Computed values

MACE-MPA-0 (machine-learned potential) run on InPt5Pd2 (#139) finished: bulk modulus K = 192 GPa
PBEsol run on TiLi (P4/nmm) finished: bulk modulus K = 35 GPa
PET-MAD-S 1.6 (machine-learned potential) run on cubic BaMoO3 finished: bulk modulus K = 166 GPa
HSE06 run on Pd9AuSn2 (#123) finished: bulk modulus K = 163 GPa
r²SCAN run on Ba3Ag2Bi4 (#12) finished: bulk modulus K = 33 GPa
r²SCAN run on WRu2Ni (#123) finished: bulk modulus K = 312 GPa
PBEsol run on Ta3ZnN (Cmcm) finished: bulk modulus K = 242 GPa
HSE06 run on ScPtAgAl (#216), same cell size and shape as ScPtCuAl finished: bulk modulus K = 189 GPa
MACE-MPA-0 (machine-learned potential) run on ScNb4Fe5 (#123) finished: bulk modulus K = 157 GPa
HSE06 run on ZnSnSe (#156) finished: bulk modulus K = 52 GPa
HSE06 run on In2SnC (P63/mmc) finished: bulk modulus K = 75 GPa
r²SCAN run on GaBP2 (P-4m2) finished: bulk modulus K = 119 GPa
r²SCAN run on SrAuGa6 (#123) finished: bulk modulus K = 68 GPa
rVV10 run on CaInI3 (#11) finished: bulk modulus K = 17 GPa
PET-MAD-S 1.6 (machine-learned potential) run on HgCd3S3Te (#160) finished: bulk modulus K = 53 GPa
PBEsol run on Y5HfN6 (C2/m) finished: bulk modulus K = 188 GPa
MACE-MPA-0 (machine-learned potential) run on BaCuZn2 (#160) finished: bulk modulus K = 39 GPa
r2SCAN+D3(BJ) run on C12H4F4I2O2 (#2) finished: bulk modulus K = 10 GPa
MACE-MPA-0 (machine-learned potential) run on NaAlSe2 (#122) finished: bulk modulus K = 31 GPa
MEAM (force field) run on Pt5Ni7 (#21) finished: bulk modulus K = 226 GPa
PBEsol run on Cd2GaBiO6 (#146), same cell size and shape as Mg2GaBiO6 finished: bulk modulus K = 246 GPa
PET-OMat-S+D3(BJ) (machine-learned potential) run on NaAcPb2S4 (#67) finished: bulk modulus K = 53 GPa
PBEsol run on α-Ti (P63/mmc) finished: bulk modulus K = 119 GPa [measured: bulk modulus 107.3 GPa (hcp, single crystal, 298 K, adiabatic)]
HSE06+D3(BJ) run on C26H8I2F14N2O4 (P-1) finished: bulk modulus K = 9 GPa
PET-OMat-S (machine-learned potential) run on Sc3Zn2In (#123) finished: bulk modulus K = 71 GPa
SevenNet-0 (machine-learned potential) run on Cd3Mg3S2Se4 (#156) finished: bulk modulus K = 46 GPa
PET-MAD-S 1.6 (machine-learned potential) run on In4HgSe3 (#13) finished: bulk modulus K = 41 GPa
SevenNet-0 (machine-learned potential) run on Cs3SeO4F (#140) finished: bulk modulus K = 20 GPa
r²SCAN run on Cs2Ba2AsSb (#99) finished: bulk modulus K = 14 GPa
PET-OMat-S (machine-learned potential) run on HfZrO4 (#65) finished: bulk modulus K = 203 GPa
PBEsol run on Ta3Ru4Zn (R-3m) finished: bulk modulus K = 263 GPa
EAM (force field) run on PtNi2CuCo4 (P4mm) finished: bulk modulus K = 172 GPa